Simulation summary

1. the reaction SiH2Cl2* → SiHCl2* + H* on Si-terminated HfSi(210) (axes b < c < a): RPBE//rev-vdW-DF2 (remark: not checked against measurements) reaction energy relative to isolated adsorbed species, without coadsorbate interactions -0.15 eV
2. gas-phase reaction [InI3]2 → 2 InI3: ωB97M(2)//PBE0-D3(BJ) dissociation enthalpy at 298 K 100.5 kJ mol⁻¹
3. α-Al2O3 (R-3c, #167), Ag_Al defect, charge -2, atom: Al with 6 O at 1.87 to 1.95 Å, 3.0 Å from the defect: PBEsol ΔSCF on r2SCAN geometries (remark: such values missed their lab check, which had only other elements) Al 2p core-electron binding energy shift (ΔCEBE) relative to the pristine lattice -1.17 eV
4. hydroxylated rutile SnO2(110) with 4.7 terminal OH and 4.7 bridging OH per nm², reaction O-GaMe2* + H2O → O-GaMe(OH)* + CH4 (co-reactant's ligand exchange; following O-H* + GaMe3 → O-GaMe2* + CH4; the grafted Ga is bonded to one O and one OH of the surface), surface supercell of 1.29 nm²: ωB97M-V//r2SCAN+rVV10 (remark: not checked against measurements; sensitive to the slab's thickness) ΔE_ads before reaction (negative if bound) -0.72 eV, reaction energy after desorption of the gaseous product, relative to the separated reactants -1.20 eV, reaction energy excluding product desorption (separated reactants to adsorbed products) -1.39 eV, desorption energy of the gaseous product 0.19 eV
5. indium zinc oxide (amorphous, 1 In per 2 Zn), Zn atom (bonded to 4 O at 1.91 to 2.14 Å), quenched structure 2, no defects: DFT-r2SCAN (remark: such values missed their lab check; a learned potential made the glass) zinc-67 quadrupolar coupling C_Q 26.5 MHz, η_Q 0.52
6. three-step thermal Rh ALD on Rh(111) (Rh(Me-amd)(CO)2 → NH3 → H2), doses: 10 Pa for 2 s then 100 Pa for 10 s then 100 Pa for 10 s, with 5 s purges, Me-amd: N,N'-dimethylacetamidinate: a mean-field microkinetic model on optB88-vdW//rev-vdW-DF2 (worse than guessing on published processes) (remark: this model missed its lab check; the model has no sink for the precursor's carbon, so any that stays limits growth; no growth of Rh; that may be false, as this functional puts deposition too far uphill) net growth per cycle of rhodium at a deposition temperature of 100 °C 0.011 atoms/nm², net growth per cycle of rhodium at a deposition temperature of 200 °C 0.016 atoms/nm²
7. monoclinic ZrO2, H_i-H_i complex, charge 0, C1 symmetry, local vibrational mode: the highest of 4, mainly a stretch of H-H: DFT-r2SCAN v = 0 → 1 transition wavenumber in this mode's one-dimensional anharmonic potential 4026 1/cm, first overtone ν_02 (anharmonic) 7818 1/cm, anharmonic fundamental wavenumber with deuterium substituted for both hydrogen atoms 2896 1/cm, anharmonic H/D frequency ratio 1.390, relative anharmonic correction to the harmonic frequency -5.4 %
8. one Br atom replacing one Si atom 5.1 Å under the Si-terminated (011) face of PtSi, lattice constants ordered b < a < c: BEEF-vdW on rescaled rev-vdW-DF2 geometries (remark: the same calculation in rev-vdW-DF2 missed its lab check on pure metals) substitution energy of Br for Si (Br referenced to gas-phase HBr minus ½ H2, Si to solid Si) 3.19 eV
9. indium zinc oxide (amorphous, 2 In per 1 Zn), In atom (bonded to 5 O; 2.61 Å from the defect) at an O vacancy holding one H (charge +1; as H on metal; the missing O was bonded to 4 In; nearest metals In at 2.1 Å, In at 2.2 Å, In at 2.6 Å, In at 3.0 Å and In at 3.5 Å): LAK on r2SCAN geometries (remark: such values missed their lab check, which had only other elements; a learned potential made the glass) C_Q (e²qQ/h) of ¹¹⁵In 249 MHz
10. reaction Ru(dmbd)* + O* → Ru* + CH3C(CH2)C(CH2)(CH3)O* on Ru(0001), dmbd: 2,3-dimethylbutadiene: harmonic transition-state theory on r2SCAN+rVV10//rev-vdW-DF2 (remark: the same calculation in rev-vdW-DF2 missed its lab check on barriers; the saddle is only one stage's, and another may be higher; DFT didn't follow the whole path) log10 of the site-normalized forward rate constant in s⁻¹ at unit coverages, 200 °C -16.5, log10 of the site-normalized forward rate constant in s⁻¹ at unit coverages, 300 °C -11.7, log10 of the site-normalized forward rate constant in s⁻¹ at unit coverages, 400 °C -8.2, log10(k_rev/s⁻¹) at 300 °C, per site at unit coverages 0.3
11. Pca2₁ ZrO2 with 3.12% Sr on cation sites, compensated by vacancies on 1.56% of O sites, Zr31SrO63 SQS (one configuration), (001) film strained biaxially by -1%, collective polarization reversal with role reversal of polar and spacer layers: DFT-PBEsol (remark: not checked against measurements) polarisation switching barrier 46.7 meV per formula unit, reaction energy of polarization switching, E_final − E_initial, without dopant rearrangement 23.6 meV per formula unit, half of the polarisation reversal 2P_s along the c-axis 52.5 μC cm⁻²
12. Ta(NtBu)(NEt2)3 adsorbed on bare W(110), coverage 0.67 per nm², intact: r2SCAN+rVV10 deformation energy of the substrate 0.69 eV, energy cost of distorting the adsorbate from its free geometry to its adsorbed geometry 3.48 eV, adsorbate-slab interaction energy, excluding deformation energies -7.32 eV, non-local dispersion part of the adsorption energy -2.02 eV